DFT results

ordered HgS0.6Te0.4 (No. 119) by Stillinger-Weber (force field) (remark: without LO-TO splitting) -> top optical phonon 340 cm-1